Compound & Symmetry & Case & Theory & Result & experimental value \\
\hline
Ga$_{3}$AlP$_{2}$As$_{2}$ & No. 160 & +2% biaxial strain in the (11-20) plane & r²SCAN+D3(BJ)-ATM & volume 21.9 Å³/atom & - \\
Mg$_{2}$Cd$_{5}$Te$_{7}$ & No. 44 & - & vdW-DF2 & mean electron effective mass 0.07 m_e & - \\
LN-type zinc metastannate & - & - & PBE0-1/3 & calculated smallest direct gap 4.694 eV & band gap 3.4 eV \\
CrWSb4 & I422 & - & DFT-LDA & net magnetic moment 0.36 μB/atom & - \\
LiTiRhPb & F-43m & - & DFT-LDA & volume 15.3 Å³/atom & - \\
Rb$_{2}$AgAlBr$_{6}$ & No. 225 & on the lattice of Rb2AgAlCl6 & r2SCAN meta-GGA & lowest optical phonon at the zone centre (negative if imaginary) -41.25 cm⁻¹; mean electronic relative permittivity 3.882; long-wavelength refractive index (mean over directions) 1.970; birefringence (extraordinary less ordinary index) 0.000 & - \\
Ba$_{2}$GaTaO$_{6}$ & No. 225 & - & HSE06+BSE & binding energy of the lowest direct exciton 0.807 eV; refractive index at 589 nm with excitons 2.215 & - \\
Cd5S2Se2Te & R3m & - & PET-OMat-S+D3(BJ) (machine-learned potential) & lowest optical phonon at the zone centre (negative if imaginary) 18.28 cm⁻¹; mean lattice thermal conductivity at 300 K 2.047 W/(m K); lattice thermal conductivity across the c axis at 300 K 2.317 W/(m K); lattice thermal conductivity along the c axis at 300 K 1.507 W/(m K); mean lattice thermal conductivity at 300 K with a single isotope of each element 2.074 W/(m K) & - \\